Simulation summary

Compound & Symmetry & System & Method & Result \\
\hline
tetragonal Mo$_2$CaO$_4$ & I4$_1$/amd, no. 141 & [100] axis strained by +3.6%, remaining dimensions unchanged & PBEsol & total magnetic moment per atom 0.00 μB per atom \\
Zn4SSe3 & P-4m2 & - & PET-OMAD-S (machine-learned potential) & bulk modulus 65 GPa \\
tetragonal AuPt & P4/nmm, no. 129 & superlattice with 4/4 periodicity & HSEsol & electronic DOS in a window of about ±0.4 eV centered on the Fermi energy 0.607 states/eV per atom \\
trigonal SnMo$_3$S$_7$Te & P3m1, no. 156 & [1-100] axis strained by +1%, remaining dimensions unchanged & HISS+SOC & computed band-gap energy 0.00 eV \\